Calculated properties

formula, space group, system, method, result
MgSnI4Br2, -, 2D sheet, GGA-PBE, average nearest-neighbor distance ⟨d_NN⟩ 2.789 Å; distance between the outermost atomic planes 3.462 Å; a 7.156 Å; b lattice parameter 12.52 Å; average distance from Br to its 2 nearest neighbors 2.701 Å; average distance from I to its 2 nearest neighbors 2.918 Å
cubic indium(III) phosphide, F-43m, "(110) surface, 4.2 Å film", GGA-PBE, average nearest-neighbor distance ⟨d_NN⟩ 2.510 Å; height difference between the highest and lowest nuclei in the film 2.572 Å; minimum nearest-neighbour distance 2.510 Å
Hf2Au, -, "(110) film, about 9 Å thick, with Cd for the outermost Au", GGA-PBEsol, average nearest-neighbor distance ⟨d_NN⟩ 2.870 Å; distance from a substituted site to the nearest host atom in the film 3.010 Å
γ′-TaCo3, -, "(111) surface, 4.1 Å film", GGA-PBEsol, average nearest-neighbor distance ⟨d_NN⟩ 2.420 Å; height difference between the highest and lowest nuclei in the film 1.947 Å; minimum nearest-neighbour distance 2.420 Å
Nb5Se2S2, C2/m, "(001) surface, 20.8 Å film", GGA-PBEsol, average nearest-neighbor distance ⟨d_NN⟩ 2.528 Å; height difference between the highest and lowest nuclei in the film 18.74 Å; minimum nearest-neighbour distance 2.433 Å
Li2Ga, Cmcm, "(010) surface, 4.7 Å film", GGA-PBEsol, average nearest-neighbor distance ⟨d_NN⟩ 2.647 Å; height difference between the highest and lowest nuclei in the film 3.725 Å; minimum nearest-neighbour distance 2.561 Å
NbWSi4, Cmmm, "(010) surface, 8.0 Å film", GGA-PBE, average nearest-neighbor distance ⟨d_NN⟩ 2.548 Å; height difference between the highest and lowest nuclei in the film 6.400 Å; minimum nearest-neighbour distance 2.533 Å
Hg2AsI, R3m, "(11-20) surface, 4.4 Å film", LDA, average nearest-neighbor distance ⟨d_NN⟩ 2.570 Å; height difference between the highest and lowest nuclei in the film 3.183 Å; minimum nearest-neighbour distance 2.489 Å
Sn2Ge2Se3S, -, 2D sheet, rev-vdW-DF2, average nearest-neighbor distance ⟨d_NN⟩ 2.592 Å; distance between the outermost atomic planes 8.299 Å; a 4.015 Å; b lattice parameter 4.393 Å; average distance from Se to its 3 nearest neighbors 2.698 Å; average distance from S to its 3 nearest neighbors 2.606 Å
rock-salt niobium monocarbide, Fm-3m, "(001) surface, 4.5 Å film", GGA-PBE, average nearest-neighbor distance ⟨d_NN⟩ 2.135 Å; height difference between the highest and lowest nuclei in the film 2.245 Å; minimum nearest-neighbour distance 2.135 Å
WSiC2, P63mc, "(10-10) surface, 8.1 Å film", GGA-PBE, average nearest-neighbor distance ⟨d_NN⟩ 1.897 Å; height difference between the highest and lowest nuclei in the film 7.508 Å; minimum nearest-neighbour distance 1.809 Å
MoGeSi, I4mm, "(110) surface, 11.5 Å film", GGA-PBEsol, average nearest-neighbor distance ⟨d_NN⟩ 2.564 Å; height difference between the highest and lowest nuclei in the film 9.378 Å; minimum nearest-neighbour distance 2.494 Å
palladium silicide, P-62m, "(10-10) surface, 22.4 Å film", GGA-PBEsol, average nearest-neighbor distance ⟨d_NN⟩ 2.434 Å; height difference between the highest and lowest nuclei in the film 20.83 Å; minimum nearest-neighbour distance 2.353 Å
AsSbSTe2, C2/m, "(010) surface, 8.1 Å film", GGA-PBE, average nearest-neighbor distance ⟨d_NN⟩ 2.510 Å; height difference between the highest and lowest nuclei in the film 9.667 Å; minimum nearest-neighbour distance 2.318 Å
CoPtSi2, Pmn21, "(100) surface, 5.1 Å film", GGA-PBEsol, average nearest-neighbor distance ⟨d_NN⟩ 2.258 Å; height difference between the highest and lowest nuclei in the film 3.425 Å; minimum nearest-neighbour distance 2.201 Å
Pt4InSb, C2/m, "(010) surface, 4.0 Å film", GGA-PBEsol, average nearest-neighbor distance ⟨d_NN⟩ 2.547 Å; minimum nearest-neighbour distance 2.517 Å